| crystal | space group | method | average volume per atom [Å³/atom] |
|---|---|---|---|
| ZnBrCl | Pna2₁, orthorhombic | DFT-r2SCAN | 28.3 |
| lithium magnesium germanate | P2/c, monoclinic | DFT-r2SCAN | 8.6 |